Computed values

We ran MACE-MPA-0 (machine-learned potential) on InV2Nb (space group #123) and found that its Γ-point frequency of the computational cell's topmost phonon branch is 221.7 cm-1 and its mixing enthalpy with respect to P4/mmm Nb3In and P4/mmm V3In is 3.444 meV per atom.

We ran r²SCAN on VTlF3 (space group Pm-3m) (remark: doubtful: two programs disagree under PBEsol) and found that its Γ-point frequency of the computational cell's topmost phonon branch is 500.3 cm-1.

We ran PET-MAD-S 1.6 (machine-learned potential) on Bi2Ag2SeSF4 (space group #38) and found that its Γ-point frequency of the computational cell's topmost phonon branch is 383.6 cm-1.

We ran vdW-DF-cx on gallium dibromide (GaBr2) (space group #12) and found that its Γ-point frequency of the computational cell's topmost phonon branch is 304.5 cm-1.

When lithium metagermanate (Li2GeO3) (space group #19) is calculated with HSE, the Γ-point frequency of the computational cell's topmost phonon branch is 874.0 cm-1.

We ran DFT-LDA on scheelite-type YVO4 (space group I41/a) and found that its Γ-point frequency of the computational cell's topmost phonon branch is 849.2 cm-1.

We ran HISS on BaNbNO2 (space group P4mm) and found that its Γ-point frequency of the computational cell's topmost phonon branch is 996.9 cm-1.

When Ti2La2GeO9 (space group #12) is calculated with r²SCAN, the Γ-point frequency of the computational cell's topmost phonon branch is 888.4 cm-1.

We ran r²SCAN on NbFePbSrO6 (space group #216) (remark: not the ground state) and found that its Γ-point frequency of the computational cell's topmost phonon branch is 825.8 cm-1.

When HfO2 (space group Pa-3) (on the lattice of PtO2) is calculated with r²SCAN, the Γ-point frequency of the computational cell's topmost phonon branch is 839.8 cm-1.

When Li2NaBrI2 (space group #139) is calculated with r²SCAN, the Γ-point frequency of the computational cell's topmost phonon branch is 179.9 cm-1.

When In4SnGeS2 (space group I-4) is calculated with r²SCAN, the Γ-point frequency of the computational cell's topmost phonon branch is 232.9 cm-1 and the mixing enthalpy with respect to I-42d In2SnS and I-42d In2GeS is 7.160 meV per atom.